{"formula": "CuAu-ordered GaInSb2", "xc": "r2SCAN", "E_mix (ref. GaSb and InSb, both F-43m) [meV atom⁻¹]": 18.87}